DFT results

Crystal  Space group  Functional  Remark  Result
orthorhombic ordered HgSe<sub>0.25</sub>S<sub>0.75</sub>  #31  r²SCAN + spin-orbit coupling  The undoped crystal's own electrons and holes change the coefficient by 10 μV/K or more up to 10¹⁹ per cm³ at 300 K, up to 10²⁰ at 600 K and up to 10²⁰ at 900 K, and the second set's often at heavier doping and lower temperature too. Those values, of which some even have their sign reversed, hang on the overlap, and on giving electrons and holes the same relaxation time. r2SCAN can close a real gap  intrinsic c-axis conductivity normalised by the relaxation time τ at 300 K 0.66 ×10¹⁸ per Ω m s; intrinsic c-axis conductivity normalised by the relaxation time τ at 600 K 1.8 ×10¹⁸ per Ω m s; intrinsic c-axis conductivity normalised by the relaxation time τ at 900 K 3.3 ×10¹⁸ per Ω m s
MgHgTe2  I-42d  r²SCAN + spin-orbit coupling  -  intrinsic σ/τ along the a axis at 600 K 0.00014 ×10¹⁸ per Ω m s; intrinsic σ/τ along the a axis at 900 K 0.0074 ×10¹⁸ per Ω m s; intrinsic c-axis conductivity normalised by the relaxation time τ at 600 K 0.00013 ×10¹⁸ per Ω m s; intrinsic c-axis conductivity normalised by the relaxation time τ at 900 K 0.0070 ×10¹⁸ per Ω m s
monoclinic Sc<sub>2</sub>Se<sub>3</sub>  #12  r²SCAN + spin-orbit coupling  The undoped crystal's own electrons and holes change the coefficient by 10 μV/K or more up to 10¹⁸ per cm³ at 900 K, and the second set's often at heavier doping and lower temperature too. Those values hang on the gap, and on giving electrons and holes the same relaxation time. r2SCAN usually makes a gap too narrow. HSE06 gives these bands a gap of 1.24 eV  undoped electrical conductivity over relaxation time at 600 K 0.0029 ×10¹⁸ per Ω m s; undoped electrical conductivity over relaxation time at 900 K 0.070 ×10¹⁸ per Ω m s
monoclinic Bi<sub>2</sub>Te<sub>3</sub>  #12  HSE06 + spin-orbit coupling  -  undoped σ/τ along the least conducting axis at 300 K 0.11 ×10¹⁸ per Ω m s; undoped σ/τ along the least conducting axis at 600 K 1.1 ×10¹⁸ per Ω m s; undoped σ/τ along the least conducting axis at 900 K 3.0 ×10¹⁸ per Ω m s
rhombohedral TiS<sub>2</sub>  #166  r²SCAN + spin-orbit coupling  The undoped crystal's own electrons and holes change the coefficient by 10 μV/K or more up to 10¹⁹ per cm³ at 300 K, up to 10²⁰ at 600 K and up to 10²⁰ at 900 K, and the second set's often at heavier doping and lower temperature too. Those values hang on the gap, and on giving electrons and holes the same relaxation time. r2SCAN usually makes a gap too narrow. HSE06 gives these bands a gap of 0.61 eV  intrinsic σ/τ along the a axis at 300 K 0.40 ×10¹⁸ per Ω m s; intrinsic σ/τ along the a axis at 600 K 4.4 ×10¹⁸ per Ω m s; intrinsic σ/τ along the a axis at 900 K 12 ×10¹⁸ per Ω m s; intrinsic c-axis conductivity normalised by the relaxation time τ at 300 K 0.036 ×10¹⁸ per Ω m s; intrinsic c-axis conductivity normalised by the relaxation time τ at 600 K 0.34 ×10¹⁸ per Ω m s; intrinsic c-axis conductivity normalised by the relaxation time τ at 900 K 1.2 ×10¹⁸ per Ω m s
orthorhombic Y<sub>2</sub>CuInS<sub>4</sub>  #63  r²SCAN + spin-orbit coupling  The undoped crystal's own electrons and holes change the coefficient by 10 μV/K or more up to 10¹⁸ per cm³ at 900 K, and the second set's often at heavier doping and lower temperature too. Those values hang on the gap, and on giving electrons and holes the same relaxation time. r2SCAN usually makes a gap too narrow. HSE06 gives these bands a gap of 1.35 eV  undoped electrical conductivity over relaxation time at 600 K 0.0014 ×10¹⁸ per Ω m s; undoped electrical conductivity over relaxation time at 900 K 0.038 ×10¹⁸ per Ω m s
monoclinic In<sub>3</sub>AsSe<sub>3</sub>  #8  r²SCAN + spin-orbit coupling  The undoped crystal's own electrons and holes change the coefficient by 10 μV/K or more up to 10¹⁸ per cm³ at 600 K and up to 10¹⁹ at 900 K, and the second set's often at heavier doping and lower temperature too. Those values, of which some even have their sign reversed, hang on the gap, and on giving electrons and holes the same relaxation time. r2SCAN usually makes a gap too narrow. HSE06 gives these bands a gap of 0.91 eV  largest principal value of the undoped σ/τ tensor at 300 K 0.00043 ×10¹⁸ per Ω m s; largest principal value of the undoped σ/τ tensor at 600 K 0.099 ×10¹⁸ per Ω m s; largest principal value of the undoped σ/τ tensor at 900 K 0.69 ×10¹⁸ per Ω m s; undoped electrical conductivity over relaxation time along the second principal axis at 300 K 0.00027 ×10¹⁸ per Ω m s; undoped electrical conductivity over relaxation time along the second principal axis at 600 K 0.065 ×10¹⁸ per Ω m s; undoped electrical conductivity over relaxation time along the second principal axis at 900 K 0.46 ×10¹⁸ per Ω m s
orthorhombic Ag<sub>2</sub>HgSiO<sub>4</sub>  #42  r²SCAN + spin-orbit coupling  The undoped crystal's own electrons and holes change the coefficient by 10 μV/K or more up to 10²⁰ per cm³ at 300 K, up to 10²¹ at 600 K and up to 10²¹ at 900 K, and the second set's often at heavier doping and lower temperature too. Those values, of which some even have their sign reversed, hang on the gap, and on giving electrons and holes the same relaxation time. r2SCAN usually makes a gap too narrow. HSE06 gives these bands a gap of 1.09 eV  intrinsic c-axis conductivity normalised by the relaxation time τ at 300 K 0.59 ×10¹⁸ per Ω m s; intrinsic c-axis conductivity normalised by the relaxation time τ at 600 K 2.4 ×10¹⁸ per Ω m s; intrinsic c-axis conductivity normalised by the relaxation time τ at 900 K 5.1 ×10¹⁸ per Ω m s
CaRh2Si2  I4/mmm  r²SCAN + spin-orbit coupling  The undoped crystal's own electrons and holes change the coefficient by 10 μV/K or more up to 10²¹ per cm³ at 300 K, up to 10²¹ at 600 K and up to 10²¹ at 900 K, and the second set's often at heavier doping and lower temperature too. Those values hang on the overlap, and on giving electrons and holes the same relaxation time. HSE06 gives these bands no gap  undoped electrical conductivity over relaxation time at 300 K 430 ×10¹⁸ per Ω m s; undoped electrical conductivity over relaxation time at 600 K 430 ×10¹⁸ per Ω m s; undoped electrical conductivity over relaxation time at 900 K 430 ×10¹⁸ per Ω m s
tetragonal AgGaGeSe<sub>4</sub>  #82  r²SCAN + spin-orbit coupling  -  undoped electrical conductivity over relaxation time at 900 K 0.00043 ×10¹⁸ per Ω m s
hexagonal ordered WSe<sub>0.5</sub>S<sub>1.5</sub>  #187  r²SCAN + spin-orbit coupling  The undoped crystal's own electrons and holes change the coefficient by 10 μV/K or more up to 10¹⁸ per cm³ at 900 K, and the second set's often at heavier doping and lower temperature too. Those values hang on the gap, and on giving electrons and holes the same relaxation time. r2SCAN usually makes a gap too narrow. HSE06 gives these bands a gap of 1.14 eV  undoped electrical conductivity over relaxation time at 600 K 0.0015 ×10¹⁸ per Ω m s; undoped electrical conductivity over relaxation time at 900 K 0.045 ×10¹⁸ per Ω m s
orthorhombic Sr<sub>3</sub>GeO  #74  r²SCAN + spin-orbit coupling  The undoped crystal's own electrons and holes change the coefficient by 10 μV/K or more up to 10¹⁸ per cm³ at 600 K and up to 10¹⁹ at 900 K, and the second set's often at heavier doping and lower temperature too. Those values hang on the gap, and on giving electrons and holes the same relaxation time. r2SCAN usually makes a gap too narrow. HSE06 gives these bands a gap of 0.56 eV  intrinsic c-axis conductivity normalised by the relaxation time τ at 300 K 0.00049 ×10¹⁸ per Ω m s; intrinsic c-axis conductivity normalised by the relaxation time τ at 600 K 0.071 ×10¹⁸ per Ω m s; intrinsic c-axis conductivity normalised by the relaxation time τ at 900 K 0.50 ×10¹⁸ per Ω m s
monoclinic Ag<sub>2</sub>PbO<sub>2</sub>  #15  r²SCAN + spin-orbit coupling  -  undoped electrical conductivity over relaxation time at 900 K 0.00078 ×10¹⁸ per Ω m s
monoclinic CuAu<sub>2</sub>InO<sub>6</sub>  #15  r²SCAN + spin-orbit coupling  The undoped crystal's own electrons and holes change the coefficient by 10 μV/K or more up to 10¹⁹ per cm³ at 600 K and up to 10²⁰ at 900 K, and the second set's often at heavier doping and lower temperature too. Those values, of which some even have their sign reversed, hang on the gap, and on giving electrons and holes the same relaxation time. r2SCAN usually makes a gap too narrow. HSE06 gives these bands a gap of 1.81 eV; The holes are so heavy that they may hop rather than move in bands, which the calculation assumes  undoped electrical conductivity over relaxation time at 600 K 0.017 ×10¹⁸ per Ω m s; undoped electrical conductivity over relaxation time at 900 K 0.24 ×10¹⁸ per Ω m s
Ba3Hf2S7  I4/mmm  r²SCAN + spin-orbit coupling  The undoped crystal's own electrons and holes change the coefficient by 10 μV/K or more up to 10¹⁸ per cm³ at 900 K, and the second set's often at heavier doping and lower temperature too. Those values hang on the gap, and on giving electrons and holes the same relaxation time. r2SCAN usually makes a gap too narrow. HSE06 gives these bands a gap of 1.49 eV  undoped electrical conductivity over relaxation time at 600 K 0.00056 ×10¹⁸ per Ω m s; undoped electrical conductivity over relaxation time at 900 K 0.028 ×10¹⁸ per Ω m s
CaMg5Bi4  P-3m1  HSE06 + spin-orbit coupling  -  intrinsic σ/τ along the a axis at 300 K 2.2 ×10¹⁸ per Ω m s; intrinsic σ/τ along the a axis at 600 K 5.7 ×10¹⁸ per Ω m s; intrinsic σ/τ along the a axis at 900 K 10 ×10¹⁸ per Ω m s; intrinsic c-axis conductivity normalised by the relaxation time τ at 300 K 4.1 ×10¹⁸ per Ω m s; intrinsic c-axis conductivity normalised by the relaxation time τ at 600 K 6.4 ×10¹⁸ per Ω m s; intrinsic c-axis conductivity normalised by the relaxation time τ at 900 K 8.4 ×10¹⁸ per Ω m s